Q: What does transition-state theory with Eckart tunneling on PW6B95-D3(BJ)//ωB97X-D3(BJ) give for the gas-phase reaction between AlH(CH3)2 and OH yielding Al(CH3)2 and H2O by abstraction (remark: in ωB97M-V at 300 °C it's limited by collisions, so only an upper bound; overstated, as the saddle lies below the reactants)?
A: The log10 k_HPL at 100 °C (k in cm³/molecule/s) is -9.2, the log10 k_HPL at 200 °C (k in cm³/molecule/s) is -9.2, the log10 k_HPL at 300 °C (k in cm³/molecule/s) is -9.1 and the log10 k_HPL at 400 °C (k in cm³/molecule/s) is -9.1.

Task: estimate the B3LYP-D4/C-PCM result for the third transition state in the aqueous cleavage of the Si-O bond of SiF3-OH by acid hydrolysis with H3O⁺ (3 further explicit waters, etchant at 1 mol/L, associative path; at this point: Si-O breaks).
Answer: distance between the central Si and the leaving O 2.239 Å and absolute value of the imaginary frequency 78 cm^-1

Task: estimate the r2SCAN with spin–orbit coupling + Boltzmann transport with a constant relaxation time result for orthorhombic Y2Ir3Si5 in Ibam (r²SCAN meta-GGA geometry, axes labelled b, a, c from longest to shortest) (remark: the same calculation in r2SCAN missed its lab check on Hall coefficients for a constant mean free path).
Answer: ordinary Hall effect (OHE) coefficient in a weak a-axis magnetic field at 295 K (negative for electrons) 9.68 ×10⁻¹⁰ m³/C, ordinary low-field Hall coefficient RH for B ∥ b at 295 K (negative for electrons) -2.04 ×10⁻¹⁰ m³/C, normal Hall coefficient at 295 K in a weak magnetic field parallel to c (negative for n-type conduction) 8.60 ×10⁻¹⁰ m³/C and direction-averaged ordinary low-field Hall coefficient RH at 295 K (negative for electrons) 5.41 ×10⁻¹⁰ m³/C

Q: What does ωB97M-V//r2SCAN+rVV10 give for CF4 on am-SiO2 with a surface Si-CH3 concentration of 4.1×10¹⁴ cm⁻² (molecularly adsorbed at 0.69 per nm²) (remark: not checked against measurements; one small patch, and a learned potential made the glass)?
A: The ΔE_ads (negative means binding) is -0.33 eV.

Q: What does optB88-vdW//rev-vdW-DF2 give for the reaction between adsorbed RhH(PF3)4 and one hydrogen adatom giving surface-bound Rh(PF3)4 and H2 on the Si-terminated (011) face of MnP-structured RhSi (axes chosen so that b < a < c) (remark: the same calculation in rev-vdW-DF2 missed its lab check)?
A: The activation energy Ea (reference: reactants adsorbed separately) is 0.56 eV.

Q: What does transition-state theory on r2SCAN+rVV10 give for the reaction NH3(g) → NH2* + H* (dissociative adsorption; NH2 goes to the Ga atom and H to the N atom) at two bonded surface atoms (bare Ga and bare N) on clean GaN:In (10-10) (one In on the closest like outermost-layer site not bonded to the site of interest) (cell cross-section 1.32 nm² parallel to the surface) (remark: this method missed its lab check on barriers; the adsorbed state is at another site)?
A: The log k (base 10, s⁻¹) referenced to the adsorbed state, T = 700 °C is 9.0, the log k (base 10, s⁻¹) referenced to the adsorbed state, T = 900 °C is 9.8 and the log k (base 10, s⁻¹) referenced to the adsorbed state, T = 1100 °C is 10.3.

Task: estimate the r2SCAN result for an ordered alloy with Ti on 1 of 16 Si sites in Si in Fd-3m (neutral Si15Ti cell of symmetry F-43m, in tension along [111], other stresses relaxed).
Answer: ΔV/V0 at 1% tensile strain 0.5 %, ΔV/V0 at 2.5% tensile strain 1.3 %, ΔV/V0 at 5% tensile strain 2.6 %, ΔV/V0 at 7.5% tensile strain 4.0 %, ΔV/V0 at 10% tensile strain 5.4 % and ΔV/V0 at 12.5% tensile strain 7.0 %

Q: What does r2SCAN+rVV10//rev-vdW-DF2 give for the reaction Nb(N(CH3)2)2* → Nb(N(CH3)2)* + N(CH3)2* on Si-terminated NbSi2(10-12) (remark: this method puts whole depositions too far uphill)?
A: The energy of reaction with all species adsorbed separately is -0.26 eV.

Task: estimate the r2SCAN+rVV10 result for a surface O atom (bonded to H and 3 Ti; donating an H bond to O, donating an H bond to S; 0.1 Å below the adsorbate-free surface's top heavy atom) beside reacted MeSO3H (split into CH3O3S (with no bond to the surface) and H (on O)) on TiN(111), with a full layer of O in the places of the next N, and H on one O in three (coverage 1.08 per nm²) (remark: an idealized termination; other products may be lower).
Answer: O–H bond length 1.08 Å, distance from O to its nearest bonded Ti neighbour 2.04 Å, maximum O–Ti bond length 2.07 Å, hydrogen-bond distance from the donated H to the S acceptor 2.22 Å and hydrogen-bond distance from the donated H to the O acceptor 1.35 Å

Q: What does HSE06 + one-dimensional multiphonon theory give for a F-on-O substitution in monoclinic hafnium dioxide (O site surrounded by 3 Hf atoms averaging 2.08 Å away, m_tot(q = 0) = 1 μB, m_tot(q = -1) = 0 μB) (remark: near or past the s-wave limit, so it only shows fast capture; such values missed their lab check badly, and real capture can be far faster)?
A: The electron capture cross-section σn at 300 K via direct multiphonon emission, defect charge q = 0 before capture is 4.1e-16 cm², the electron capture cross-section σn at 150 K via direct multiphonon emission, defect charge q = 0 before capture is 5.1e-17 cm², the electron capture cross-section σn at 450 K via direct multiphonon emission, defect charge q = 0 before capture is 1.1e-15 cm², the electron trapping coefficient at 300 K via direct multiphonon emission, trap charge state 0 prior to capture is 3.9e-09 cm³/s and the Ea of the electron capture cross section around 300 K, defect initially in charge state 0 is 0.07 eV.

Q: What does HSE06 on r2SCAN geometries give for a Ga atom (bonded to 5 O; 3.96 Å from the defect) at an O vacancy holding one H (charge -1; as H on metal; the missing O was bonded to 1 In, 1 Ga and 2 Zn; nearest metals Zn at 1.7 Å, Zn at 1.8 Å, Ga at 1.8 Å, In at 2.6 Å and Zn at 3.3 Å) in melt-quenched amorphous InGaZnO4 (quench rate 270 K/ps) (remark: such values missed their lab check; a learned potential made the glass; it may ionize in a larger cell; metals trap two of the electrons, and in HSE06 such forms are almost never as stable as charge +1)?
A: The ⁷¹Ga quadrupolar coupling constant C_Q is -8.6 MHz.

Q: What does r2SCAN + T-matrix and Boltzmann transport give for a Ge-on-Be substitution in wurtzite beryllia in P6_3mc (+2 charge state, 1 × 10²⁰ defects per cm³, excluding scattering by free carriers, isotropic average) (remark: this method missed its lab check on dopants that give free carriers)?
A: The LTC at 300 K with the defect modelled solely by its mass difference ΔM is 190 W/m-K.

Q: What does RPBE//rev-vdW-DF2 give for RhCl(PF3)* → RhCl* + PF3* on Rh(111) precovered with 6.0 O atoms/nm² (1.01 nm² of surface per periodic cell) (remark: this method puts whole depositions too far uphill)?
A: The energy of reaction with all species adsorbed separately is -0.25 eV.

Q: What does transition-state theory on HSE06-D3(BJ)//r2SCAN+rVV10 give for the reaction N-H* + Hf(MeCp)2Me(OMe) → N-Hf(MeCp)2Me* + MeOH (Hf(MeCp)2Me(OMe) = methoxo(methyl)bis(methylcyclopentadienyl)hafnium) at a full inhibitor layer of acetylacetone (enol) (bound by Hacac + NH2* → C5H7O2* + NH3; 3.4 per nm²), less one molecule per cell, on amorphous Si3N4, surface groups: 4.3 NH2/nm² + 4.3 NH/nm² (supercell area 1.16 nm², p_gas = 10 Pa) (remark: not checked against measurements; a higher saddle may lie on the way; a spectator ligand has slipped on or left its metal; its edge-sharing tetrahedra may be unusually reactive; one patch of a glass that a learned potential made; the slab has a lower form; with estimated vibrations)?
A: The log10 of the net turnover frequency in s⁻¹ at 150 °C, neglecting competing reactions is -36.5, the log10 of the net turnover frequency in s⁻¹ at 250 °C, neglecting competing reactions is -30.5 and the log10 of the net turnover frequency in s⁻¹ at 350 °C, neglecting competing reactions is -26.4.

Q: What does r2SCAN-D4//PBE0-D3(BJ) give for the gas-phase reaction [La(SiMe3)3]2 → 2 La(SiMe3)3 (remark: not checked against measurements)?
A: The ΔH_298K of dissociation is 327.8 kJ mol⁻¹.

Q: What does ωB97M(2)//PBE0-D3(BJ) give for gaseous RuCl4 (remark: a ground state's spin is unsure)?
A: The energy of the quintet relative to the singlet is 38.0 kJ/mol and the S–T gap (positive when the singlet is lower) is 37.2 kJ mol⁻¹.

Q: What does transition-state theory on optB88-vdW//r2SCAN+rVV10 (no better than guessing on published processes) give for the initial uptake of (cyclopentadienyl)tris(dimethylamido)hafnium after the inhibitor butanal (100 Pa; a full layer wherever it stays) on bare Ru(0001) versus amorphous HfO2 with 6.7 OH per nm² (precursor at 10 Pa) (remark: r2SCAN+rVV10 missed its lab check on sticking probabilities; first steps on ideal surfaces, not a film's selectivity; one patch of a glass that a learned potential made; this approach missed its lab check on selectivity; uptake on HfO2 is rough; uptake on Ru(0001) may be too high)?
A: The log10 of the uptake selectivity for Ru(0001) over HfO2 (ratio of rates) at 150 °C is -11.8, the log10 of the uptake selectivity for Ru(0001) over HfO2 (ratio of rates) at 250 °C is -11.6 and the log10 of the uptake selectivity for Ru(0001) over HfO2 (ratio of rates) at 350 °C is -11.5.

Task: estimate the r2SCAN+rVV10 result for the originally bare (10-10) face of wurtzite-type ZnO after uptake of 0.7 HCl molecules per square nanometer (simulation cell with a 1.34 nm² cross-section parallel to the surface).
Answer: number of broken back bonds per cell 0.0

Q: What does DLPNO-CCSD(T)/CBS//B3LYP-D4 plus ωB97M-V/SMD solvation with no outer waters give for the aqueous-phase ligand substitution step [Zn(H2O)6]²⁺ + CH4N2O ⇄ [Zn(CH4N2O)(H2O)5]²⁺ + H2O (ligand, in any protonation state: urea) (remark: the same calculation in ωB97M-V/SMD missed its lab check; the method's mean absolute error on like measurements is 9.5 log units)?
A: The log K for binding at 25 °C is 0.1.

Q: What does RPBE on rescaled rev-vdW-DF2 geometries give for the Si-terminated NiSi2(111) surface with one Si atom at 3.0 Å depth replaced by H (H sits at the side of the vacancy, whose formation is included) (remark: the same calculation in rev-vdW-DF2 missed its lab check on pure metals)?
A: The substitution energy (H taken from gaseous ½ H2, Si returned to solid Si) is 1.08 eV and the ΔE_seg (this site minus the equivalent site at 4.6 Å depth) is -0.05 eV.

Task: estimate the TASK on r2SCAN geometries result for heavily germanium-doped 4H-SiC (P6_3mc) with 1.56% carbon-site substitution (7.6×10²⁰ cm⁻³) (ordered array of neutral impurities on quasi-cubic (k) sites, 4 nearest-neighbor Si, pure host's r2SCAN lattice, local symmetry 3m, spin-orbit coupling neglected) (remark: not checked against measurements).
Answer: calculated undoped host band gap 2.955 eV

Task: estimate the r2SCAN-D4//ωB97X-D3(BJ) result for gaseous FeCpEt(CO) (name: carbonyl(cyclopentadienyl)(ethyl)iron) (remark: not checked against measurements).
Answer: anion VDE (rearranged anion structure) 1.31 eV

Task: estimate the RPBE-D3//r2SCAN+rVV10 result for HCHO adsorbed on bare Ge(100), with buckled dimers (p(2×2)) (coverage 0.78 per nm², intact) (remark: the same calculation in r2SCAN+rVV10 missed its lab check).
Answer: ΔE_ads (negative means binding) -0.76 eV

Q: What does transition-state theory on r2SCAN-D4//PBE0-D3(BJ) give for the gas-phase reaction BH2(NEt2) → BH2(NHEt) + C2H4 (remark: not checked against measurements)?
A: The common logarithm of the unimolecular rate coefficient in the high-pressure limit (s⁻¹), 200 °C is -23.3, the common logarithm of the unimolecular rate coefficient in the high-pressure limit (s⁻¹), 300 °C is -16.7 and the common logarithm of the unimolecular rate coefficient in the high-pressure limit (s⁻¹), 400 °C is -12.0.

Q: What does ωB97M-V//ωB97X-D3(BJ) give for gaseous TaEt⁻ (anion of: ethyltantalum)?
A: The ground-state multiplicity is 4.

Task: estimate the r2SCAN+rVV10//rev-vdW-DF2 result for MoO2(NH2)Cl2* → MoO2Cl2* + NH2* on the Mo/N-terminated β-Mo2N(001) surface (remark: the same calculation in rev-vdW-DF2 missed its lab check).
Answer: transition-state energy relative to the adsorbed reactant 0.54 eV

Task: estimate the ωB97X-D3(BJ) result for gaseous WF5(NH2)⁺ (doublet, cation of: amidopentafluorotungsten).
Answer: W Hirshfeld charge 1.09 e, lowest F Hirshfeld atomic charge -0.11 e, most positive fluorine Hirshfeld atomic charge -0.06 e, Hirshfeld charge of the amido ligand 0.40 e, unpaired spin population on tungsten from Hirshfeld analysis 0.02 and lowest integrated spin density on a single F atom (Hirshfeld partitioning) -0.01

Q: What does RPBE//PBE0-D3(BJ) give for the gas-phase reaction RuOF → RuF + O (remark: not checked against measurements; a ground state's spin is unsure; spin-orbit coupling is treated only roughly)?
A: The ΔrH(298 K) is 561.7 kJ mol⁻¹.

Q: What does transition-state theory on ωB97M-V//r2SCAN+rVV10 with a CCSD(T) cluster correction give for the reaction SiHCl(g) + H* → SiH2Cl* (insertion in a surface bond) at a surface Si atom on H-covered (0001) face of 4H-SiC (cell cross-section 0.98 nm² parallel to the surface) (remark: not checked against measurements)?
A: The log10 of the reaction rate per free site in s⁻¹ from the gas at 1 Torr and 1100 °C is 1.7, the log10 of the reaction rate per free site in s⁻¹ from the gas at 1 Torr and 1350 °C is 1.8 and the log10 of the reaction rate per free site in s⁻¹ from the gas at 1 Torr and 1600 °C is 1.9.

Q: What does a collision-limit estimate on ωB97M-V//PBE0-D3(BJ) give for the gas-phase reaction GaCl3(thf) → GaCl3 + THF (thf: tetrahydrofuran) (remark: not checked against measurements)?
A: The log10 of the upper limit to the high-pressure-limit rate constant (s⁻¹) at 200 °C is 5.2, the log10 of the upper limit to the high-pressure-limit rate constant (s⁻¹) at 300 °C is 7.5 and the log10 of the upper limit to the high-pressure-limit rate constant (s⁻¹) at 400 °C is 9.1.

Task: estimate the r2SCAN+rVV10 result for the reaction Si-O + HF → Si-F + H-O of one molecule with one Si-O bond in B- and P-doped silica glass with B:P:Si = 3:2:14 (simulated as Si28B6P4O75) (after reaction at a typical 1.61 Å bond between the Si under attack (4 O neighbors) and the leaving O (2 Si neighbors, bond angle 137°)) (remark: the glass is a bond-switching model).
Answer: Bader charge on the attacked Si atom 3.27 e, Bader charge on the leaving O atom -1.45 e, QTAIM charge of the molecule's F atom -0.85 e and q_Bader(transferred H) 0.65 e

Task: estimate the transition-state theory on optB88-vdW//r2SCAN+rVV10 result for pivalic acid adsorbed on clean Ru(0001) (cell footprint 1.01 nm²) (remark: not checked against measurements).
Answer: Arrhenius activation energy of molecular desorption at 250 °C 1.06 eV, log10 of the rate coefficient for molecular desorption in s⁻¹ at 150 °C 4.8, log10 of the rate coefficient for molecular desorption in s⁻¹ at 250 °C 7.2, log10 of the rate coefficient for molecular desorption in s⁻¹ at 350 °C 8.8 and log10 of the rate coefficient for molecular desorption in s⁻¹ at 450 °C 10.0